According to r2SCAN, Ir substituting for As in Cu3AsS4 (Pmn21) (1 in 4) has a substitution energy of 0.13 eV.
At the BEEF-vdW level, indium on the silicon site (InSi) in ScPd₅Si (scandium palladium silicide) (P4/mmm, #123) (on 1 of 4 sublattice sites) (remark: doubtful: it includes the strain energy of another functional's geometry) shows a substitution energy of 1.84 eV.
According to r2SCAN+SOC, Zr substituting for Hf (site 1 of 4) in TiHf4NbC6 (P3m1) (1 in 16) has a substitution energy of 0.22 eV.
At the PBEsol level, tin on the aluminum site (SnAl) (site 1 of 3) in intermetallic Hf₂CoAl₈ (Cmmm, #65) (on 1 of 24 sublattice sites) shows a substitution energy of 0.83 eV.
According to PBEsol, beryllium on the iron site (BeFe) (next to 4 Al and 4 Fe) in D03-ordered triiron aluminide (on 1 of 24 sublattice sites) has a substitution energy of 0.12 eV.
According to r2SCAN, tin on the arsenic site (SnAs) (next to 2 Bi and 4 Sb) in BiSbAs₂ (Pm, #6) (on 1 of 16 sublattice sites) has a substitution energy of 0.26 eV.
According to r2SCAN+SOC, tellurium on the sulfur site (TeS) (site 3 of 4) in In₅S₇ (indium sulfide) (C2/m, #12) (on 1 of 21 sublattice sites) (remark: doubtful: it includes the strain energy of another functional's geometry) has a substitution energy of 0.87 eV.
According to r2SCAN+SOC, gold on the palladium site (AuPd) in intermetallic Y₂PdGa (P2₁/m, #11) (on 1 of 8 sublattice sites) (remark: doubtful: it includes the strain energy of another functional's geometry) has a substitution energy of -0.16 eV.
At the r2SCAN level, lutetium on the yttrium site (LuY) in Mg₃Y₃CuZnAl (P6̄, #174) (on 1 of 9 sublattice sites) shows a substitution energy of 0.16 eV.
At the r2SCAN+rVV10 level, bismuth on the selenium site (BiSe) in NbSn₄S₈Se₂ (P3̄m1, #164) (on 1 of 6 sublattice sites) (remark: doubtful: the cells may differ in a second way, such as a distortion that only some of them made, so their differences needn't come from the stated change) shows a substitution energy of 1.50 eV.
At the r2SCAN+SOC level, antimony on the selenium site (SbSe) (site 4 of 6) in a sheet of PdZrWSe₆ (palladium zirconium tungsten selenide) (on 1 of 18 sublattice sites) (remark: doubtful: it includes the strain energy of another functional's geometry) shows a substitution energy of 0.62 eV.
At the PET-OMAD-S (machine-learned potential) level, cadmium on the gallium site (CdGa) in intermetallic Ag₆ZnGa (P4/mmm, #123) (on 1 of 4 sublattice sites) shows a substitution energy of -0.11 eV.
According to HSE06, hafnium on the zirconium site (HfZr) in Y₄ZrSi₃ (yttrium zirconium silicide) (P3̄1m, #162) (on 1 of 4 sublattice sites) (remark: doubtful: it includes the strain energy of another functional's geometry) has a substitution energy of 0.21 eV.
According to r2SCAN, selenium on the tellurium site (SeTe) (3-fold site) in Cs₂BaCd₂Te₄ (cesium barium cadmium telluride) (P1̄, #2) (on 1 of 12 sublattice sites) has a substitution energy of -0.24 eV.
According to r2SCAN, selenium on the oxygen site (SeO) (site 3 of 4) in ordered Sn₀.₂₅Ge₀.₇₅O₂ (P2/m, #10) (on 1 of 32 sublattice sites) has a substitution energy of 6.26 eV.
At the PBEsol level, Lu substituting for Ba (site 1 of 2) in BaTiO3 (C2221) (1 in 6) (remark: doubtful) shows a substitution energy of 0.85 eV.
According to r2SCAN+D3(BJ), lithium on the silicon site (LiSi) (site 1 of 2) in silica (P2₁2₁2₁, #19) (on 1 of 8 sublattice sites) (remark: doubtful: it includes the strain energy of another functional's geometry) has a substitution energy of 10.89 eV.
At the PET-MAD-S 1.6 (machine-learned potential) level, Sn substituting for Sb (site 4 of 4) in HgGa4Sb4Se (Cm) (1 in 12) shows a substitution energy of 0.66 eV.
At the MACE-MPA-0 (machine-learned potential) level, indium on the cobalt site (InCo) in Heusler MnCo₂Ge (on 1 of 16 sublattice sites) shows a substitution energy of 2.69 eV.
According to r2SCAN, cadmium on the cobalt site (CdCo) in double perovskite Ba₂CoReO₆ (on 1 of 4 sublattice sites) (remark: not the ground state) has a substitution energy of 0.39 eV.
At the LDA level, indium on the copper site (InCu) in Ti₄Cu₂O (titanium copper oxide) (Fd3̄m, #227) (on 1 of 8 sublattice sites) (remark: doubtful: it includes the strain energy of another functional's geometry) shows a substitution energy of 0.69 eV.
At the PBEsol level, phosphorus on the carbon site (PC) (next to 1 Si) in SnSi₄C₃Ge₂ (P3m1, #156) (on 1 of 9 sublattice sites) shows a substitution energy of 0.55 eV.
At the PET-MAD-S 1.6 (machine-learned potential) level, As substituting for V in D022 VAl3 (I4/mmm) (1 in 9) shows a substitution energy of 3.33 eV.
At the r2SCAN+SOC level, tin on the aluminum site (SnAl) in intermetallic Zr₅AlPb₂ (C2/c, #15) (on 1 of 4 sublattice sites) (remark: doubtful: it includes the strain energy of another functional's geometry) shows a substitution energy of -0.29 eV.